Simulation summary

Pt(001)/P4mm-BaTiO3(001)/Pt(001) junction in short circuit, 17 cation planes thick, ending in BaO, fcc Pt strained to fit the film, abrupt single-domain model, with Sr in place of all the outermost cations at its top interface by RPBE on r2SCAN+rVV10 geometries (remark: not checked against measurements; such voltages were far off in lab checks, mostly with the wrong sign) => Vbi at D = 0 (top electron barrier minus bottom) -0.17 V
C (Fd-3m), Sn on C's site next to interstitial C, charge +1, Cs symmetry, further mode above the host's phonon bands: the highest of 4 calculated, largest on a C with 4 C as neighbours by r2SCAN (remark: the defect has a further local mode, which wasn't calculated) => harmonic vibrational frequency 2246 1/cm
WC (tungsten carbide) (P-6m2), WC-type structure, in uniaxial strain normal to (11-20), lateral lattice held by r2SCAN => P-wave modulus M at small strain 737 GPa
orthorhombic MgZnO2 (Pmc2₁) doped with H at 1.56% of the O sites, i.e. 6.6×10²⁰ H per cm³, ordered alloy, periodic array of neutral dopants, site beside 2 Mg and 2 Zn, at the undoped r2SCAN lattice, site symmetry m, no spin-orbit coupling by r2SCAN (remark: not checked against measurements; another form is close in energy, and other methods may prefer it) => ΔEV on doping (host-core aligned) -0.015 eV, unfolded weight at the valence band edge Ev 92 %, H contribution to the valence band maximum 0.0 %, doping-induced conduction band edge shift (aligned at the host cores) 0.083 eV, CBM spectral weight 97 %, fraction of the conduction band edge state on hydrogen 1.4 %
aqueous conversion of [Co(C3H4N2)2(OH)(H2O)3]⁺ (octahedral, quartet, ligand bound by 2 ring N, protonated at ring N ×2) to [Co(C3H3N2)(C3H4N2)(H2O)4]⁺ (octahedral, quartet, ligand bound by 2 ring N, protonated at ring N), balanced by liquid water; ligand, in any protonation state: pyrazole by r2SCAN-D4/SMD//B3LYP-D4 with no outer waters (remark: not checked against measurements) => standard Gibbs free energy change at 25 °C -1.2 kJ/mol
F incorporated interstitially just under the mixed Co–Si termination of CoSi(100), 1.3 F atoms/nm², most stable site up to 2.15 Å deep by rev-vdW-DF2 (remark: this method missed its lab check on pure metals; the clean slab may be magnetic) => F absorption energy relative to gas-phase HF − ½ H2 (negative = exothermic) 3.78 eV
Ga-Zn-O in the amorphous phase (Ga:Zn at. ratio 2:1), O atom (bonded to 1 Ga and 2 Zn; 3.79 Å from the defect) at an O vacancy holding two H (charge +2; as one H on metal and a hydroxyl; the missing O was bonded to 2 Ga and 2 Zn; nearest metals Ga at 1.7 Å, Ga at 2.3 Å, Zn at 2.4 Å, Zn at 2.5 Å and Ga at 3.5 Å) by HSE06 on r2SCAN geometries (remark: such values missed their lab check; a learned potential made the glass) => ¹⁷O quadrupole coupling C_Q (eQV_zz/h) 4.46 MHz
W (tungsten) (Im-3m), ordered substitutional alloy with Sc occupying 1/16 of the W sites, neutral W15Sc cell of symmetry Pm-3m, in tension along [100], other stresses relaxed by PBEsol (remark: not checked against measurements; earlier instabilities weren't tested) => ideal tensile strength (first maximum of the true stress) 29.5 GPa, nominal tensile strain at the stress maximum 15 %
clean (010)-oriented β-Ga2O3 surface, etch step *OH + *OH → *O + H2O(g) (H2O forming from OH and a neighbouring OH; once the site has reacted with 2 HCl), 1.37 nm² cell by RPBE//r2SCAN+rVV10 (remark: not checked against measurements; a higher saddle may lie on the way; the initial surface may have a lower form; the saddle covers only a later part of the step; the saddle covers only part of the step; the surface is metastable, as it has a lower form) => activation energy of the reverse reaction starting from the adsorbed products 0.57 eV
θ-alumina, nearest-neighbor Hf_Al–Hf_Al pair, in its lowest form at each charge by HSE06 (remark: the pair may not be bound; not checked against measurements) => lowest principal elastic dipole moment at charge +2 and EF = Ev (positive sign: defect expands the lattice) 23.7 eV, middle eigenvalue of the elastic dipole tensor, charge state +2, EF at the valence band maximum (positive for lattice expansion) 27.9 eV, highest elastic dipole principal value for the defect with charge +2, Fermi level at the top of the valence band (expansion positive) 32.7 eV
cubic yttrium oxide, Ca_Y, in its lowest form at each charge by r2SCAN (remark: not checked against measurements) => relaxation volume at charge -1, Fermi level at the top of the valence band 2.8 Å3, relaxation volume at charge -1, Fermi level at the bottom of the conduction band -1.5 Å3, dΔE_f/dε for (001) in-plane biaxial strain (positive in tension), q = -1, εF = 0 at the VBM -26 meV/%, dE_f/dε for uniaxial stress ∥ [110] (ε > 0 in tension, q = -1, EF = E_VBM, min. over orientations) -15 meV/%, strain coefficient of the formation energy (tension positive) for uniaxial loading along [110] with free lateral relaxation, most positive over orientations, charge -1, Fermi level at EV -6 meV/%
near-interface V_Al in a pseudomorphic Al0.25Ga0.75N/GaN(0001) heterostructure, 6.1 Å into the Al0.25Ga0.75N from interface 2, the N face, (000-1), of GaN against Al0.25Ga0.75N, at a site bonded to 4 N by HSE06 (remark: one site in one model; the defect moves or rebonds away from this site; a broken-symmetry spin state; this method missed its lab check) => effective correlation energy U (negative for negative-U behavior), charge state +2 0.02 eV, effective correlation energy U (negative for negative-U behavior), charge state +1 -0.30 eV